formula	space group	theory	remark	energy of mixing from Sr2TiNbO6 and Ba2TiNbO6 in the P4/mmm structure [meV/atom]
orthorhombic BaSrTiNbO₆	Pmmm	PBEsol+U	doubtful: it includes the strain energy of another functional's geometry	1.083